DFT results

AgGe2P3 (space group Imm2), (112) surface
functional: r2SCAN+rVV10
surface energy: 0.7 J m-2

LuNaO₂ (space group R-3m)
functional: HSE06
high-frequency dielectric constant ε∞: 3.24
lowest optical phonon frequency ω_opt(Γ): 129 cm⁻¹
highest zone-centre vibrational frequency including the LO shift: 562 cm⁻¹

CTeY₂ (space group R-3m)
functional: r2SCAN+rVV10
modulus of rigidity (G): 62 GPa
Young's modulus: 152 GPa

Ag₁₀In₆P₇ (space group P-4m2)
functional: r2SCAN
crystallographic density Dx: 6.52 g/cm^3
decomposition energy (negative if stable): 69 meV atom⁻¹
atomization energy per atom: 3.04 eV atom⁻¹
electronic density of states at the Fermi level N(EF): 0.19 per eV per atom

AgNaSb₂ (space group C222₁)
functional: HSE06
atomic volume: 28 Å³/atom

Hg11ZnS12 (space group P1)
functional: r2SCAN
modulus of rigidity (G): 11 GPa
Young's modulus: 27 GPa

DyCu2Si2 (space group I4/mmm)
functional: r2SCAN
ρph(300 K) along the best-conducting direction (r2SCAN): 9.25 μΩ·cm
resistivity ratio of the least conductive to the most conductive direction at the r2SCAN level: 1.07
ρph(77 K) from Ziman's formula with r2SCAN: 1.33 μΩ·cm
temperature coefficient of resistivity (TCR) due to electron-phonon scattering at 300 K, calculated with r2SCAN: 0.384 % per K
Drude mean free time of electrons at 300 K from the r2SCAN functional: 18.8 fs
ħω_p (r²SCAN): 5.19 eV

K2NaAl3Sn15 (space group P1), temperature: 900, bands: hse06, carriers: holes, doping: 19
functional: AMSET without the carriers' screening of phonons (r2SCAN's bands fitted to HSE06's, with spin-orbit coupling)
Fröhlich scattering rate for holes in the pristine material at 900 K: 60.6 per ps
Seebeck coefficient calculated with AMSET at 900 K and a hole concentration of 10¹⁹ cm⁻³: 476 μV K⁻¹